DFT results

Crystal & Space group & Case & Functional & Result \\
\hline
Sc2SeTe2 & R-3m & +2.25% shear strain between [1-100] and [11-20] & HSE06 & computed smallest direct gap 1.667 eV \\
MgAl2O4 spinel & Fd-3m & -3% biaxial strain in the (110) plane & rigid-ion Morse (force field) & energy relative to the unstrained cell 19.26 meV/atom; mean in-plane stress, positive in tension -10.84 GPa \\
RbScSe2 & R-3m, #166 & - & r2SCAN & volume 27.6 Å³/atom \\
La2CuO2 & I4/mmm, #139 & - & HSE06 & formation energy -2.35 eV/atom \\